{"compound": "AgIMg2O6", "space_group": "R3", "system": "point defect Cu_{Ag}, 1 in 4", "method": "TM", "calculated largest eigenvalue gap in the neighborhood of the Fermi level [eV]": 1.821, "calculated E_LUMO − E_HOMO [eV]": 0.030}
{"compound": "CsKSb3", "space_group": "Fmmm", "system": "point defect V_{Sb} (q = 0) (8-fold site), 30-atom cell", "method": "DFT-r2SCAN", "mean outward NN displacement Δr around the defect [Å]": 0.173, "largest displacement magnitude among host-lattice atoms [Å]": 0.176}
{"compound": "AgGaTe2", "space_group": "R3m", "system": "(11-20) surface plane, 6.7 Å film", "method": "PET-MAD-S 1.6 (machine-learned potential)", "E_surf [J/m²]": 0.20}
{"compound": "Sr2LaFe3O9", "space_group": "P-3m1", "method": "DFT-r2SCAN", "density of states within about 0.4 eV of the Fermi energy [states/eV per atom]": 0.213, "electron spin polarization in an energy window around E_F [%]": -10.59, "largest local spin magnetic moment μ_spin [μB]": 3.410, "measured": "Sr2LaFe3O9 (phase not stated): ordered moment 2.8 μB (for Fe, Fe5+ site, charge-ordered state, approximate, neutron diffraction)"}
{"compound": "Ba4I2PdSe", "space_group": "P2/m", "system": "point defect V_{Ba} (q = 0) (next to 3 I, 1 Pd and 2 Se), 32-atom cell", "method": "r2SCAN+SOC", "density of states within about 0.4 eV of the Fermi energy [states/eV per atom]": 0.580}
{"compound": "Be4CdTe5", "space_group": "I-4m2", "system": "(100) surface plane, 4.1 Å film", "method": "DFT-PBEsol", "E_surf [J/m²]": 0.35}
{"compound": "inverse perovskite Ba3OPb", "space_group": "Pm-3m", "method": "DFT-HSE06", "calculated E_LUMO − E_HOMO [eV]": 0.000}
{"compound": "Ag4CoSc5", "space_group": "P4/mmm", "method": "PBEsol+SOC", "calculated band-gap energy [eV]": 0.00}
{"compound": "B1 MgSe", "system": "point defect Re_{Mg}, 1 in 16", "method": "WC", "remark": "doubtful: it includes the strain energy of another functional's geometry", "substitution energy E_sub [eV]": 6.00}
{"compound": "Fe7Co2", "space_group": "P-3m1", "system": "(0001) surface, 14.6 Å film", "method": "DFT-HSE06", "remark": "doubtful: the cells may be in different spin or electronic states, so their differences needn't come from the stated change", "E_vac − E_F [eV]": 3.61}
{"compound": "VMo3Ge8", "space_group": "Immm", "method": "DFT-PBEsol", "formation energy [eV per atom]": -0.25}
{"compound": "BiIn3Te6", "space_group": "P21/m", "method": "rVV10", "formation energy [eV per atom]": -0.19}
{"compound": "H6IrK2Rb", "space_group": "Fm-3m", "system": "point defect Sr_{Rb}, 1 in 4", "method": "DD-RSH-CAM", "remark": "doubtful: differences from other cells or methods may come from unequal k-meshes, smearings or other settings", "calculated largest eigenvalue gap in the neighborhood of the Fermi level [eV]": 4.178, "total spin magnetic moment of the cell [μB]": 0.000, "largest local spin magnetic moment μ_spin [μB]": 0.000}
{"compound": "B3Ru2", "space_group": "P63/mmc", "system": "point defect Ga_{B} (6-fold site), 1 in 24", "method": "DFT-PBEsol", "substitution energy E_sub [eV]": 2.19}
{"compound": "AuGa2RhSr", "space_group": "P4/nmm", "system": "point defect Ga_{Sr} (q = 0), 30-atom cell, from the pure elements", "method": "DFT-HSE06", "remark": "doubtful: it includes the strain energy of another functional's geometry", "defect formation enthalpy ΔH_f [eV]": 2.50}
{"compound": "Al3Ni5", "space_group": "Pbam", "system": "(100) surface plane, 4.9 Å film", "method": "DFT-PBEsol", "E_vac − E_F [eV]": 4.56}